DFT results

Experiment gives NaLi2BP2O8 (P-1) a density of 2.684 g/cm³ (triclinic, single crystal, from X-ray cell). NaLi2BP2O8 [P-1, no. 2] was studied in r²SCAN, where its shear modulus equals 38.9 GPa, its Young's modulus E equals 97.8 GPa, its lateral contraction ratio ν equals 0.26, its mass density equals 2.69 g/cm³, its hydrostatic bulk modulus equals 64.4 GPa and its universal elastic anisotropy index equals 0.97.